Calculated properties

formula  space group  system  method  remark  result  experiment
(11-20) B4 MgO surface  -  6.6 Å film  DFT-PBEsol  -  E_vac − E_CBM 2.63 eV  MgO (Fm-3m): electron affinity 1 eV
TiF2Cl2  Cmmm  -  PBE+D3(BJ)  -  mean atomic volume 23.0 Å³/atom  -
Ta2Nb2Mo2C3  C2/m  -  DFT-PBEsol  -  density of states within about 0.2 eV of the Fermi energy 0.369 states/eV per atom  -
Hf3ZrC2N2  Pmm2  neutral Hf vacancy (site 2 of 3), 32-atom cell  DFT (r2SCAN)  -  density of states within about 0.4 eV of the Fermi energy 0.151 states/eV per atom  -
Al3In2GaSe6 (aluminum indium gallium selenide)  -  two-dimensional structure  DFT-PBEsol  doubtful: it includes the strain energy of another functional's geometry  E_f -0.59 eV/atom  -
PbV2O6 (lead vanadium oxide)  C2/m  -  rev-vdW-DF2  doubtful  effective mass of electrons 6.59 m_0  -
HfTi2N3 (hafnium titanium nitride)  P-3m1  carbon substituting for nitrogen (next to 6 Ti), 1 in 12  DFT (LDA)  doubtful: it includes the strain energy of another functional's geometry  ΔE_sub 2.53 eV  -
Ge2SnSiO8  Pmmm  -  rigid-ion Morse (force field)  -  mean atomic volume 9.7 Å³/atom  -